Calculated properties

DFT-r2SCAN gives FrOsF6 [R-3m] an energy separation to the next conduction band of the same spin of 0.00 eV and a spacing between the uppermost valence band and the next one of like spin of 0.00 eV.
r²SCAN+U predicts that NpFeCdO6 [P4_2nm, tetragonal] has an energy separation to the next conduction band of the same spin of 0.00 eV, an effective mass (holes) of 5.9 m₀, a valence band DOS mass of 7.9 m₀, an effective density of states at the valence band edge at 300 K of 5.6e+20 cm⁻³ and a spacing between the uppermost valence band and the next one of like spin of 0.02 eV.